At the SevenNet-0 (machine-learned potential) level, KBa2PtO6 (space group P4/mmm) shows a bulk modulus of 74 GPa. At the MACE-MPA-0 (machine-learned potential) level, Ti5Rh (space group C2/m) (remark: without LO-TO splitting) shows a highest zone-center phonon of 257 cm-1. According to MS2, Li3AsSe4 (space group P-43m) (remark: doubtful: it includes the strain energy of another functional's geometry) has a formation energy of -0.74 eV/atom. According to PET-OMat-S (machine-learned potential), Cd₃SnZnTe₅ (space group #160) (remark: without LO-TO splitting) has a highest zone-center phonon of 137 cm-1.